First-principles data

With r2SCAN meta-GGA, we obtain for amorphous Ge53Ti22Zr19Nb6 oxide (remark: a learned potential made the glass) a static dielectric constant of 12.4.

With r²SCAN with HSE06's shift, we obtain for glassy ZnO-Ga$_{2}$O$_{3}$-HfO$_{2}$ (23.5 mol% Ga$_{2}$O$_{3}$ and 11.1 mol% HfO$_{2}$, balance ZnO) (remark: a learned potential made the glass) a refractive index at 633 nm of 1.969.